Calculated properties

## Ba2SiGeF12 in C2/m
PBEsol results
mean distance from the Si site to its 6 nearest neighbours: 1.715 Å

## SrPbTi2O6 in I-42m
LDA results
remark: doubtful: it includes the strain energy of another functional's geometry
formation energy: -3.1 eV/atom

## NbWTi2O8 in P2/m, no. 10
PBE results
density of states within about 0.4 eV of the Fermi level: 0.520 states/eV per atom

## GeHf2O6 in C222, no. 21, (100) biaxial strain, ε = +2%
PBE results
energy relative to the unstrained cell: 4.409 meV/atom
mean in-plane stress, positive in tension: 1.647 GPa

## PbSnO3 in P4mm
LDA results
lowest optical phonon at the zone centre (negative if imaginary): -63.57 cm⁻¹
mean electronic relative permittivity: 5.844
long-wavelength refractive index (mean over directions): 2.417
birefringence (extraordinary less ordinary index): -0.083

## Sn2Si3Ge5 in R3m
GFN1-xTB (tight binding) results
volume: 25 Å³/atom

## NiO2, sheet, +3% biaxial strain in its plane
WC results
remark: without LO-TO splitting
highest zone-center phonon: 624 cm-1

## ordered SnW0.5Mo0.5S4 in Pmm2, no. 25
LDA results
density of states within about 0.4 eV of the Fermi level: 0.353 states/eV per atom

## TiSn2SiO8 in P3m1, no. 156
PBEsol results
lattice constant a: 5.875 Å
lattice constant c: 9.763 Å
density: 2.511 g/cm³
mean distance to the nearest neighbour: 1.738 Å

## GaAlNSb in Pmm2, no. 25
LDA results
calculated band gap: 0.0 eV

## hexagonal NbB2, -1% [0001] uniaxial strain
SevenNet-l3i5 (machine-learned potential) results
energy relative to the unstrained cell: 0.909 meV/atom
uniaxial stress, positive in tension: -3.134 GPa

## ordered W0.5Mo0.5Se1.5Te0.5, atomically thin sheet, uniaxially strained in-plane by +0.75%, normal to a shortest lattice vector
r2SCAN results
hole mass (harmonic mean over directions): 0.551 m_e

## ordered In0.5Al0.5As0.25Sb0.75 in Pmm2, no. 25
PBE results
density: 4.790 g/cm³
mean distance to the nearest neighbour: 2.664 Å
lattice constant a: 4.445 Å
lattice constant b: 8.943 Å
lattice constant c: 6.312 Å
mean distance from the As site to its 4 nearest neighbours: 2.630 Å

## ordered Mg0.5Zn0.5O in P3m1, no. 156, (0001) biaxial strain, ε = -1.2%
rigid-ion Morse (force field) results
energy relative to the unstrained cell: 2.542 meV/atom
mean in-plane stress, positive in tension: -2.893 GPa

## ordered YSc0.5In0.5N2 in I4/mmm, no. 139
PBEsol results
remark: without LO-TO splitting
highest zone-center phonon: 521 cm-1

## Hg2SSe in R-3m
MACE-MPA-0 (machine-learned potential) results
shear modulus (Hill average): 18.20 GPa
Young's modulus (Hill average): 49.58 GPa
elastic constant C11: 83.89 GPa
elastic constant C12: 47.82 GPa
elastic constant C13: 47.06 GPa
elastic constant C33: 87.22 GPa

## PbSiSb2 in R3m, no. 160, external pressure of 2 GPa
LDA results
remark: doubtful: the k-mesh, or the interpolation on it, may be too coarse
density of states within about 0.2 eV of the Fermi level: 0.355 states/eV per atom

## In3PSb2 in Cmcm
PBE results
remark: doubtful: the cells may differ in a second way, such as a distortion that only some of them made, so their differences needn't come from the stated change
density: 6.508 g/cm³
mean distance to the nearest neighbour: 2.823 Å
lattice constant a: 5.841 Å
lattice constant b: 19.21 Å
lattice constant c: 5.629 Å

## tetragonal WO3 in P4/nmm, no. 129
PBEsol results
transverse speed of sound in a polycrystal: 3.808 km/s
elastic Debye temperature: 524.5 K
measured: WO3 (phase not stated): Debye temperature 380 K (1 to 55 K, calorimetric, heat capacity)

## In6Se5S in Cm, no. 8
r²SCAN+D4 results
calculated smallest direct gap: 0.886 eV

## CuInO2 in P4mm, no. 99, external pressure of 9 GPa
PBEsol results
density of states within about 0.2 eV of the Fermi level: 0.242 states/eV per atom
mean Fermi velocity: 6.535 10⁵ m/s

## LiCuClBr in P3m1, no. 156
optB88-vdW results
lowest optical phonon at the zone centre (negative if imaginary): 24.71 cm⁻¹

## B1 TlCl
PBE results
calculated smallest direct gap: 2.232 eV
measured: TlCl (CsCl structure, Pm-3m): smallest direct gap 3.41 eV (4.2 K, X6+ to X6-)

## CuAlNBr in I2_12_12_1, no. 24
PET-MAD-S 1.6 (machine-learned potential) results
bulk modulus: 88 GPa